Within HSE06, LaAg₂Zn (R3̄m, No. 166) (on the lattice of SrAg2Zn) is found to have a density of states within about 0.2 eV of the Fermi level of 0.702 states/eV per atom and a mean Fermi velocity of 4.854 10⁵ m/s. V₆RhPd (Pm3̄, No. 200) was studied in SCAN, where its density of states within about 0.2 eV of the Fermi level equals 1.083 states/eV per atom. Within HSE06, PdAu₅ (Cmmm, No. 65) is found to have a density of states within about 0.2 eV of the Fermi level of 0.248 states/eV per atom. Within r2SCAN, FePtNi₂ (P4/mmm, No. 123) is found to have a density of states within about 0.2 eV of the Fermi level of 0.543 states/eV per atom, a mean Fermi velocity of 4.006 10⁵ m/s, a spin polarisation near the Fermi level of -60.31 % and a largest spin moment on one atom of 3.368 μB.